crystal & space group & system & functional & remark & charge-state transition level (2+/0) referenced to the VBM [eV] & charge-state transition level (2+/0) under the CBM [eV] \\
\hline
KBiS2 & R-3m & S vacancy & DD-RSH-CAM & further charges may be stable & 1.73 & 0.63 \\